Relaxed structures from a DFT study of an O vacancy near the interface of orthorhombic HfO2(100) on amorphous SiO2

They can include metastable forms and reference structures, such as a clean host or a free molecule. Learned potentials proposed many of the starting structures, and made any amorphous part.

A periodic cell (Hf100O347Si74, charge -2), relaxed in HSE06:
521
Lattice="11.312 11.2991 0 -11.2096 11.2991 0 0 0 25.829" pbc="T T T"
O -1.597 7.975 0.034
O -1.556 19.276 -0.001
O -0.036 21.521 0.031
O -0.07 10.201 0.054
O -4.495 12.382 0.142
O 2.893 6.009 0.157
O -6.317 7.638 0.225
O 4.957 7.637 0.225
O 6.776 12.374 0.158
O 2.932 17.308 0.162
O 0.369 6.777 0.321
O -4.015 8.849 0.265
O 7.253 8.854 0.25
O -1.929 13.203 0.292
O 9.337 13.22 0.288
O 0.401 18.07 0.315
O -8.808 10.923 0.386
O 2.465 10.921 0.391
O -6.311 15.472 0.415
O 4.93 15.453 0.415
Hf -2.178 4.128 0.956
Hf 1.11 4.979 0.996
Hf -8.813 13.141 0.957
Hf 2.446 13.137 0.954
Hf -2.127 15.421 0.957
Hf 1.147 16.27 0.98
Hf -7.706 9.308 1.113
Hf 3.561 9.302 1.121
Hf 0.017 8.562 1.226
Hf 0.048 19.875 1.189
Hf 4.625 5.882 1.317
Hf -4.45 10.694 1.264
Hf 6.816 10.676 1.275
Hf 4.677 17.171 1.3
Hf -3.058 7.386 1.413
Hf -0.781 11.904 1.439
Hf 10.476 11.913 1.434
Hf -5.328 14.11 1.36
Hf 5.932 14.096 1.357
Hf -3.011 18.692 1.402
O 8.769 10.723 1.734
O -0.394 3.714 1.85
O -2.503 10.712 1.752
O -6.983 12.925 1.783
O 4.273 12.911 1.779
O -0.338 14.999 1.846
O -4.701 6.195 1.879
O 1.882 8.427 1.916
O -4.655 17.525 1.924
O 1.911 19.731 1.891
O 0.946 1.095 2.442
O 2.002 3.395 2.425
O 5.308 10.048 2.397
O -5.94 10.059 2.404
O 0.999 12.389 2.443
O -3.541 14.631 2.415
O 7.72 14.63 2.416
O 2.062 14.69 2.436
O -1.325 19.207 2.534
O -2.404 5.6 2.575
O 3.173 5.574 2.643
O -1.372 7.91 2.57
O -2.341 16.892 2.56
O 3.251 16.863 2.648
O 4.187 7.849 2.659
O -7.106 7.88 2.651
O -0.267 10.193 2.68
O -4.744 12.321 2.708
O 6.511 12.317 2.722
O -0.211 21.492 2.668
O 0.712 6.131 2.946
O 0.774 17.426 2.928
O -3.78 8.644 2.988
O 7.481 8.678 2.956
O -8.232 10.684 3.008
O 3.021 10.68 3.011
O -5.924 15.349 3.023
O 5.341 15.317 3.019
O -1.49 1.636 3.099
O -1.438 12.923 3.104
Hf 0.256 2.843 3.613
Hf -4.223 5.104 3.647
Hf -6.605 11.83 3.61
Hf 4.647 11.809 3.6
Hf 0.3 14.14 3.621
Hf 2.468 18.595 3.615
Hf 2.463 7.296 3.673
Hf -2.023 9.663 3.723
Hf 9.244 9.66 3.716
Hf -4.146 16.403 3.652
Hf 3.395 4.072 4.018
Hf -0.987 6.281 4.027
Hf -5.621 8.566 3.975
Hf 5.64 8.557 3.993
Hf -9.99 10.838 3.974
Hf 1.265 10.833 3.982
Hf -3.29 13.106 4.023
Hf 7.977 13.118 4.016
Hf 3.469 15.356 4.012
Hf -0.945 17.59 4.02
O -7.762 13.256 4.427
O -0.972 4.227 4.511
O -5.453 6.506 4.48
O 1.258 8.755 4.51
O -3.197 11.061 4.53
O 8.098 11.089 4.517
O 3.547 13.268 4.453
O -0.906 15.53 4.522
O 1.319 20.059 4.495
O 5.881 6.491 4.596
O 0.512 1.285 5.003
O -6.217 10.332 5.018
O 5.068 10.324 4.992
O 0.568 12.579 5.006
O -3.907 14.855 5.027
O 7.323 14.864 5.048
O -1.615 19.385 5.006
O 2.73 5.809 5.121
O -1.737 8.08 5.053
O 2.795 17.099 5.103
O 1.647 3.542 5.205
O -2.828 5.814 5.204
O 3.964 8.048 5.236
O -7.328 8.052 5.242
O -0.585 10.339 5.247
O 1.724 14.829 5.211
O -2.761 17.142 5.178
O -0.521 21.649 5.242
O -5.056 12.63 5.282
O 6.219 12.602 5.304
O 7.01 8.858 5.62
O 0.169 6.509 5.732
O -4.346 8.803 5.683
O -8.809 11.043 5.712
O 2.474 11.045 5.698
O -2.076 13.323 5.747
O 9.193 13.342 5.742
O -6.672 15.479 5.721
O 4.711 15.55 5.709
O 0.247 17.811 5.707
Hf 0.114 19.894 6.241
Hf -2.186 4.08 6.283
Hf 0.065 8.595 6.261
Hf -4.459 10.903 6.276
Hf 6.846 10.863 6.266
Hf -8.898 13.099 6.256
Hf 2.346 13.08 6.262
Hf -2.194 15.401 6.284
Hf 4.596 17.619 6.266
Hf 4.773 6.202 6.392
Hf -3.191 7.41 6.586
Hf -7.633 9.64 6.605
Hf 3.63 9.595 6.578
Hf -0.906 11.928 6.604
Hf 10.388 11.945 6.582
Hf 5.881 14.166 6.649
Hf -3.215 18.717 6.638
Hf 1.403 5.12 6.652
Hf -5.36 14.274 6.683
Hf 1.388 16.401 6.65
O -4.871 6.207 7.106
O 1.882 8.525 7.139
O 1.964 19.803 7.116
O -0.363 3.971 7.159
O -2.631 10.774 7.155
O 8.671 10.845 7.154
O -7.11 13.002 7.164
O 4.164 13.045 7.172
O -0.342 15.264 7.165
O 0.835 1.144 7.574
O -1.408 7.926 7.633
O -5.873 10.195 7.633
O 5.38 10.18 7.569
O 0.877 12.422 7.561
O -1.351 19.228 7.623
O 3.183 5.609 7.729
O 7.654 14.722 7.7
O 3.183 16.928 7.667
O -2.526 5.665 7.818
O -7.006 7.934 7.842
O -0.275 10.166 7.799
O -3.506 14.641 7.775
O -2.531 16.982 7.776
O -0.181 21.478 7.78
O 1.98 3.376 7.908
O 4.186 7.951 7.866
O -4.703 12.431 7.931
O 6.548 12.44 7.941
O 2.019 14.665 7.908
O 0.764 6.228 8.339
O -3.769 8.521 8.336
O 7.559 8.678 8.301
O 3.06 10.781 8.345
O 0.805 17.533 8.332
O -1.52 1.751 8.414
O -8.19 10.762 8.362
O -1.454 12.98 8.435
O 5.285 15.244 8.408
O -6.003 15.043 8.533
Hf -4.386 16.464 8.718
Hf 9.244 9.731 8.837
Hf 2.53 18.688 8.845
Hf 0.181 2.873 8.915
Hf -4.349 5.194 8.885
Hf 2.488 7.38 8.876
Hf -2.079 9.703 8.854
Hf 4.769 11.893 8.913
Hf -6.488 11.964 8.912
Hf 0.21 14.156 8.915
Hf -10.029 10.792 9.131
Hf 1.22 10.765 9.119
Hf -1.096 6.389 9.161
Hf 5.721 8.548 9.164
Hf -1.077 17.696 9.152
Hf -5.596 8.676 9.271
Hf -3.323 13.225 9.339
Hf 7.946 13.207 9.322
Hf 3.457 15.299 9.322
Hf 3.387 4.005 9.36
O 5.566 6.473 9.631
O 1.27 20.035 9.639
O -5.59 6.571 9.675
O 1.199 8.722 9.657
O -0.999 4.324 9.812
O -0.939 15.629 9.798
O -3.025 11.199 9.961
O 8.278 11.223 9.954
O -7.733 13.216 9.982
O 3.578 13.232 9.962
O 0.627 1.222 10.082
O 5.199 10.37 10.133
O 0.705 12.503 10.069
O -1.714 8.134 10.216
O -6.125 10.439 10.216
O 2.772 17.099 10.224
O -1.638 19.457 10.204
O 2.682 5.809 10.273
O -0.599 10.337 10.33
O -0.519 21.649 10.334
O -2.893 5.945 10.372
O -3.958 15.008 10.421
O 7.312 14.99 10.383
O -2.804 17.27 10.367
O 3.856 8.145 10.542
O -7.396 8.161 10.517
O 1.575 3.525 10.612
O -5.062 12.747 10.582
O 6.205 12.72 10.581
O 1.649 14.817 10.593
O 6.959 8.861 10.916
O -0.027 6.532 11.006
O -4.312 8.911 10.957
O 4.679 15.574 11.029
O 0.061 17.849 10.971
O -2.174 2.197 11.142
O -9.016 10.805 11.108
O 2.277 10.798 11.095
O -2.09 13.5 11.115
O -6.638 15.565 11.089
Hf 4.424 6.36 11.429
Hf 0.099 8.63 11.41
Hf -2.233 15.575 11.443
Hf 4.488 17.667 11.406
Hf 0.177 19.935 11.402
Hf -2.262 4.254 11.464
Hf -9.064 12.84 11.495
Hf 2.217 12.836 11.469
Hf -4.566 10.927 11.629
Hf 6.692 10.867 11.59
Hf -1.291 11.704 11.638
Hf 9.959 11.695 11.645
Hf 1.214 5.254 11.84
Hf -3.074 7.528 11.813
Hf 1.265 16.545 11.807
Hf -2.998 18.825 11.796
O -4.908 6.323 12.138
Hf -5.323 14.347 12.062
Hf 5.938 14.315 12.065
O -4.857 17.635 12.117
O 1.774 8.192 12.297
Hf 3.321 9.42 12.267
Hf -7.926 9.462 12.273
O 1.859 19.509 12.286
O -0.464 3.975 12.5
O 8.41 10.997 12.547
O -0.404 15.277 12.471
O 0.253 1.473 12.59
O -2.842 11.051 12.571
O 0.324 12.769 12.569
O 2.984 5.786 12.831
O 3.043 17.079 12.79
O -1.414 8.155 12.866
O -0.319 10.285 12.901
O -7.768 12.294 12.947
O 3.507 12.322 12.933
O -1.333 19.444 12.856
O -0.263 21.588 12.903
O -2.513 5.778 12.955
O 5.133 10.349 12.999
O -6.107 10.353 13.045
O -2.457 17.08 12.956
O -6.667 7.698 13.141
O 6.13 12.54 13.081
O -5.146 12.558 13.078
O 1.879 3.26 13.248
O 4.597 7.699 13.157
O 1.937 14.562 13.223
O -3.764 15.078 13.209
O 7.496 15.075 13.194
Si 0.266 2.858 13.39
Si 0.324 14.161 13.361
Si -5.188 7.186 13.547
Si 6.088 7.197 13.532
O -3.998 8.222 13.534
O 7.272 8.238 13.514
O -6.676 14.694 13.588
O 4.588 14.705 13.553
Si -6.439 11.811 13.739
Si 4.824 11.799 13.719
O 0.84 17.124 13.736
O 0.778 5.82 13.772
Si -0.964 9.259 13.987
Si -0.901 20.549 13.98
Si -3.475 5.125 14.106
Si -3.416 16.429 14.108
O -8.536 9.831 14.158
O 2.718 9.823 14.157
Si 2.255 6.095 14.312
Si 3.206 14.786 14.334
Si 2.318 17.394 14.275
Si 3.152 3.491 14.361
O -4.81 5.966 14.592
O -4.747 17.281 14.582
O 0.3 8.716 14.819
O -0.214 13.975 14.826
O 0.364 20.009 14.812
O -0.274 2.673 14.854
O -2.093 9.598 15.1
O 9.184 9.591 15.098
O 2.929 16.159 15.132
Si 1.941 20.193 15.145
O 2.866 4.859 15.166
O 2.514 7.408 15.191
Si 1.878 8.902 15.155
O 2.582 18.701 15.162
O -2.587 4.974 15.448
O -6.45 11.974 15.371
O 4.803 11.956 15.354
O 2.894 13.63 15.433
O -8.371 13.633 15.461
O -2.534 16.277 15.455
O -10.823 11.595 15.967
O 0.424 11.597 15.953
Si -0.237 1.76 16.18
Si -0.183 13.069 16.155
Si -7.119 13.119 16.332
Si 4.138 13.107 16.311
O -1.788 7.349 16.421
O -1.724 18.646 16.425
O -6.18 14.449 16.509
O 5.08 14.436 16.485
Si -2.081 8.938 16.59
O 9.526 12.85 16.592
O -1.734 12.874 16.567
Si -2.012 20.236 16.59
Si -1.889 5.763 16.685
O 1.8 9.516 16.679
Si -1.83 17.062 16.689
O 1.869 20.799 16.671
O -0.495 5.015 17.036
O -0.433 16.315 17.028
Si 0.566 10.459 17.119
Si 0.642 21.745 17.12
O 0.537 2.629 17.301
O 0.601 13.934 17.274
O -3.743 14.377 17.282
O 7.51 14.376 17.264
O -3.505 9.147 17.395
O 7.777 9.15 17.396
O -0.846 9.665 17.368
O -0.772 20.956 17.368
Si -5.201 14.887 17.711
Si 6.05 14.881 17.692
O -7.529 12.684 17.848
O 3.72 12.68 17.828
Si -2.546 13.469 17.82
Si 8.698 13.468 17.825
Si -0.231 3.81 18.097
O -2.675 5.565 18.068
Si -0.162 15.107 18.084
O -5.143 16.461 18.114
O 6.103 16.455 18.098
O -2.607 16.86 18.077
O -10.33 11.267 18.479
O 0.88 11.297 18.476
O -1.585 3.099 18.671
O -3.171 12.249 18.656
O 8.049 12.267 18.672
O -1.51 14.391 18.666
Si -4.216 8.906 18.857
Si 7.068 8.907 18.86
Si -3.97 5.802 18.959
O -5.667 14.064 19.018
O 5.577 14.062 18.998
Si -3.9 17.103 18.97
O -5.828 9.054 19.157
O 5.457 9.056 19.154
O 0.642 4.314 19.331
O -3.993 7.371 19.251
O 7.294 7.374 19.259
Si -6.964 13.154 19.31
Si 4.281 13.152 19.293
O 0.715 15.614 19.313
O 1.269 6.876 19.664
O 1.308 18.185 19.665
O -3.498 9.931 19.88
O 7.791 9.93 19.882
Si 0.328 10.917 19.944
Si 0.387 22.227 19.94
O 0.554 9.34 20.03
O 10.05 11.27 19.997
Si -2.795 11.376 19.955
Si 8.472 11.386 19.951
O -1.223 11.22 20.06
O -6.492 11.854 20.118
O 4.75 11.853 20.104
O 0.576 20.648 20.072
O 3.322 13.961 20.338
Si 1.211 16.719 20.346
O -3.835 5.062 20.38
Si 1.149 5.419 20.358
O -8.198 8.707 20.387
O 3.082 8.697 20.379
O -7.924 13.962 20.355
O -3.768 16.362 20.392
Si 1.546 8.209 20.542
Si -6.593 8.781 20.583
Si 4.685 8.781 20.576
Si 1.58 19.513 20.554
O 2.621 5.085 20.893
O 2.688 16.395 20.874
O 1.04 11.73 21.124
O -10.226 11.752 21.121
O -3.246 12.193 21.245
O 5.119 15.624 21.203
O -6.144 15.655 21.199
O -6.08 7.438 21.329
O 5.2 7.441 21.325
O 8.041 12.176 21.265
Si 3.555 3.897 21.408
Si 3.599 15.19 21.396
O 0.248 16.794 21.649
O 0.184 5.515 21.656
O -6.222 9.917 21.678
O 5.051 9.924 21.668
Si -6.53 11.489 21.697
Si 4.729 11.493 21.685
Si -4.641 15.922 21.674
Si 6.619 15.914 21.669
O 1.061 7.933 22.063
O 1.108 19.217 22.074
O -3.995 14.566 22.238
O 7.288 14.565 22.228
O -7.956 11.762 22.337
O 3.308 11.756 22.34
Si -3.978 12.973 22.415
Si 7.29 12.973 22.412
Si -9.526 11.974 22.544
Si 1.735 11.955 22.55
O -5.468 12.367 22.535
O 5.793 12.381 22.51
O -4.772 5.771 22.8
Si 0.458 6.621 22.819
O -4.713 17.077 22.807
Si 0.507 17.897 22.816
Si -5.803 7.024 22.875
Si 5.465 7.029 22.873
O 3.351 3.664 23
O 3.377 14.96 22.987
O 1.374 2.146 23.139
O 1.416 13.425 23.141
O 4.089 6.696 23.626
O -10.015 10.888 23.649
O 4.136 17.986 23.633
O -0.896 6.768 23.675
O -5.094 8.218 23.73
O 6.169 8.229 23.724
O 1.251 10.869 23.657
O -0.854 18.038 23.66
O 1.631 6.229 23.835
O -3.121 12.714 23.763
O 8.13 12.713 23.77
O 1.676 17.513 23.84
Si 2.496 2.854 24.123
Si 2.536 14.144 24.117
Si 2.836 6.961 24.655
Si 2.878 18.256 24.655
O -7.909 13.038 24.941
O 3.349 13.038 24.937
O 2.714 19.78 25.149
O 2.674 8.483 25.156
Si -5.391 8.675 25.237
Si 5.871 8.681 25.231
Si 1.162 11.05 25.247
Si -10.106 11.068 25.238
Si -1.098 6.439 25.268
Si -3.298 13.224 25.262
Si 7.961 13.224 25.268
Si -1.061 17.73 25.257
O 1.874 3.581 25.487
O -0.611 4.801 25.524
O 1.914 14.872 25.48
O -0.57 16.09 25.517
O -6.06 10.098 25.622
O 5.205 10.101 25.623
O -3.782 14.722 25.612
O 7.468 14.721 25.616
O 0.589 1.232 25.75
O -2.652 5.896 25.802
O 0.64 12.514 25.752
O -2.609 17.19 25.803
